Calculations on interstitial iron (Fe_i) diffusion in β-N4Si3 (P63/m) (path: the lowest for long-range travel along one line, charge +1) with DFT-PBEsol (remark: not checked against measurements) yield a migration energy ΔE_m of 0.52 eV and a migration volume (positive if pressure raises the barrier) of 0.8 Å3.
Calculations on interstitial argon (Ar_i) diffusion in diamond cubic Si (path: the lowest for long-range travel, charge 0) with DFT-PBEsol yield a migration energy ΔE_m of 1.12 eV.
With RPBE on r²SCAN geometries, we obtain for Cu migration by the vacancy mechanism in NiSi (Pnma) (on Ni's site, paired with a vacancy of Ni, axes b < a < c) (remark: not checked against measurements; activation energies built on it missed their lab check) a diffusion barrier along [010] of 2.26 eV, an upper limit on the migration energy for diffusion in all three dimensions of 2.39 eV and an energy of the highest solute–vacancy exchange transition state above the lowest-energy solute–vacancy pair of 2.26 eV.
With DFT-PBEsol, we obtain for Ru-Al divacancy in Ru2Al3 (I4/mmm) (remark: the same calculation in r2SCAN missed its lab check on diffusion in compounds; a lower path may exist; uses lower magnetic states in which it wasn't relaxed) a migration energy E_m (∥ c) of 2.35 eV and a c-axis diffusion activation energy Q, E_f + E_m, stoichiometric composition at 300 °C of 5.93 eV.
Calculations on Mo migration by the interstitial mechanism in W2C (P-31m) with optB86b-vdW on r²SCAN geometries (remark: not checked against measurements) yield an activation energy for migration within the (001) plane of 0.89 eV, a migration barrier in all three dimensions of 1.17 eV and a dissolution energy of Mo at the rate-limiting saddle point (reference: bulk molybdenum) of 6.51 eV.
With DFT-r2SCAN, we obtain for aluminum–vanadium divacancy in Al3V (I4/mmm) (Strukturbericht D0_22) (remark: this method missed its lab check on diffusion in compounds; a lower path may exist; uses lower magnetic states in which it wasn't relaxed) a migration barrier in the basal plane of 1.98 eV, an E_a for diffusion in the a–b plane, formation energy included, stoichiometric material at 300 °C of 5.00 eV, a migration energy E_m (∥ c) of 2.77 eV, a c-axis diffusion activation energy Q, E_f + E_m, stoichiometric composition at 300 °C of 5.79 eV and a migration energy along c, referenced to the lowest-energy metastable state on the migration path of 2.60 eV.
With DFT-PBEsol, we obtain for diffusion of the Si self-interstitial along the coincidence interface of tetragonal MoSi2(110) with N-terminated wurtzite AlN(000-1) (domain-matched at 4:9 surface unit cells, 0.1° twist, AlN carrying strains of -2.8% and -3.1%) (remark: the same calculation in r2SCAN missed its lab check; an idealized interface) a migration energy barrier in the [-111] direction of 1.34 eV, a migration energy in the plane, orthogonal to [-111] of 1.34 eV, a lowest-direction migration energy relative to bulk of 0.92 eV and a migration barrier in the easiest direction minus the bulk's, plus the segregation energy of -4.45 eV.
With DFT-r2SCAN, we obtain for interstitial hydrogen (H_i) diffusion in beta-Ga2O3 (C2/m) (path: the lowest for long-range travel along one line, charge +1) (remark: not checked against measurements) a migration energy ΔE_m of 0.34 eV, a migration volume (positive if pressure raises the barrier) of -2.6 Å3, a biaxial strain sensitivity of the activation energy for migration, (001) plane, tension positive of 18 meV/% and a strain sensitivity of the diffusion (migration) barrier, ∂E_m/∂ε, uniaxial stress along [100], tension positive of 8 meV/%.
Calculations on interstitial tungsten (W_i) diffusion in AlNTi2 (P63/mmc) with optB86b-vdW on r²SCAN geometries (remark: not checked against measurements; a lower, disordered structure isn't counted) yield an activation energy for migration within the (001) plane of 0.37 eV, an upper limit on the migration energy for diffusion in all three dimensions of 8.50 eV and a dissolution energy of W at the rate-limiting saddle point (reference: bulk tungsten) of 4.07 eV.
Calculations on vacancy-mediated silicon diffusion in NTa2 (P-31m) (replacing tantalum, with a tantalum-site vacancy as its partner) with RPBE on r²SCAN geometries (remark: not checked against measurements; activation energies built on it missed their lab check) yield a migration barrier in all three dimensions of 3.38 eV and an energy of the highest solute–vacancy exchange transition state above the lowest-energy solute–vacancy pair of 3.38 eV.
With RPBE on r²SCAN geometries, we obtain for interstitial iron (Fe_i) diffusion in NTi (Fm-3m) (remark: not checked against measurements) a migration barrier in all three dimensions of 0.69 eV and a dissolution energy of Fe at the rate-limiting saddle point (reference: bulk iron) of 6.96 eV.
With RPBE, we obtain for diffusion of the Si self-interstitial along the coherent interface of C54 TiSi2(001) with O-terminated α-quartz SiO2(0001) (lattice-matched with 1:1 surface cells at a relative rotation of 0.1°, SiO2 lattice strained -2.9% and -3.4%, lattice parameters ordered a < b < c) (remark: the same calculation in r2SCAN missed its lab check; an idealized interface; metastable, as the host can rebuild around the defect) a migration energy barrier in the [110] direction of 1.15 eV, a migration energy in the plane, orthogonal to [110] of 1.15 eV, a lowest-direction migration energy relative to bulk of 1.07 eV and a migration barrier in the easiest direction minus the bulk's, plus the segregation energy of -0.35 eV.
Calculations on interstitial tin (Sn_i) diffusion in Si2W (I4/mmm) with DFT-r2SCAN (remark: not checked against measurements; a lower, disordered structure isn't counted) yield an activation energy for migration within the (001) plane of 2.48 eV and an upper limit on the migration energy for diffusion in all three dimensions of 3.75 eV.
With DFT-r2SCAN, we obtain for diffusion of the Ti self-interstitial along the (131) twin boundary in C54 TiSi2 (in the a<b<c setting) (remark: not checked against measurements; a path might leave an antisite behind; may depend on the cell's width) a migration energy in the plane, orthogonal to [10-1] of 2.12 eV, a lowest-direction migration energy relative to bulk of 0.69 eV and a migration barrier in the easiest direction minus the bulk's, plus the segregation energy of -0.48 eV.
Calculations on diffusion of the Ni vacancy along the coincidence interface of Si-terminated NiSi2(111) with Si-terminated 3C-SiC(111) (domain-matched at 9:13 surface unit cells, 13.9° twist, SiC carrying strains of 2.9% and 2.9%) with DFT-PBEsol (remark: the same calculation in r2SCAN missed its lab check; an idealized interface) yield a migration energy barrier in the [-101] direction of 1.72 eV, a migration energy barrier in the [1-21] direction of 1.72 eV, a lowest-direction migration energy relative to bulk of -0.42 eV and a migration barrier in the easiest direction minus the bulk's, plus the segregation energy of -0.92 eV.
Calculations on C migration by the interstitial mechanism in BN (F-43m) (path: the lowest for long-range travel, charge +2) with DFT-PBEsol (remark: not checked against measurements) yield a migration energy ΔE_m of 1.42 eV, a migration volume (positive if pressure raises the barrier) of 0.4 Å3, a dE_m/dε for in-plane biaxial strain, (001) plane (ε > 0 in tension, min. over orientations) of -70 meV/%, a strain derivative of the migration barrier for biaxial strain in the (001) plane (tensile positive), maximum over orientations of 97 meV/%, a lower limit over orientations of the slope of hopping barrier versus tensile strain, uniaxial loading along [110] of -130 meV/% and a max. dE_m/dε over orientations (uniaxial stress ∥ [110], tensile ε > 0) of 59 meV/%.
Calculations on interstitial calcium (Ca_i) diffusion in 4H-CSi (path: the lowest for long-range travel within one plane, charge +2) with DFT-r2SCAN (remark: not checked against measurements) yield a migration energy ΔE_m of 2.77 eV.
Calculations on vacancy-mediated tantalum diffusion in NTi2 (P42/mnm) (replacing titanium, with a titanium-site vacancy as its partner) with PBEsol on r²SCAN geometries (remark: not checked against measurements; activation energies built on it missed their lab check) yield a migration barrier in all three dimensions of 3.12 eV and an energy of the highest solute–vacancy exchange transition state above the lowest-energy solute–vacancy pair of 3.12 eV.
Calculations on Ir migration by the vacancy mechanism in Ir (Fm-3m) (self-diffusion) with PBEsol on r²SCAN geometries (remark: not checked against measurements) yield a migration barrier in all three dimensions of 2.77 eV.
With optB86b-vdW on r²SCAN geometries, we obtain for interstitial ruthenium (Ru_i) diffusion in Hf (P63/mmc) (remark: not checked against measurements; a lower path may be missing; activation energies built on it missed their lab check) a diffusion barrier along [001] of 0.27 eV and a migration barrier in all three dimensions of 0.27 eV.
With optB86b-vdW on r²SCAN geometries, we obtain for Ru migration by the vacancy mechanism in Ti5Si3 (P63/mcm) (on Ti's site, paired with a vacancy of Ti) (remark: not checked against measurements; activation energies built on it missed their lab check) a diffusion barrier along [001] of 2.93 eV, an upper limit on the migration energy for diffusion in all three dimensions of 3.54 eV and an energy of the highest solute–vacancy exchange transition state above the lowest-energy solute–vacancy pair of 2.72 eV.
Calculations on the Ru-site vacancy at the Al-terminated surface of the CsCl-type RuAl(100) slab (ideal bulk truncation, energetically most favorable termination) with RPBE (remark: the same calculation in r2SCAN missed its lab check on pure metals' adatoms; uses lower magnetic states in which it wasn't relaxed) yield a migration activation energy of 2.34 eV and a Q (E_f + E_m) for the stoichiometric crystal at 300 °C of 3.71 eV.
With DFT-r2SCAN, we obtain for vacancy-mediated nickel diffusion in Ru (P63/mmc) (replacing ruthenium, with a ruthenium-site vacancy as its partner) (remark: not checked against measurements) a migration barrier in all three dimensions of 2.05 eV, an energy of the highest solute–vacancy exchange transition state above the lowest-energy solute–vacancy pair of 1.65 eV and a solute–vacancy binding energy (positive = attractive) of 0.15 eV.
With RPBE, we obtain for a missing lutetium atom in Al3Lu (Pm-3m) (remark: the same calculation in r2SCAN missed its lab check on diffusion in compounds; a lower path may exist) a migration energy ΔE_m of 3.22 eV and a diffusion activation energy Q, E_f + E_m, stoichiometric composition at 300 °C of 4.32 eV.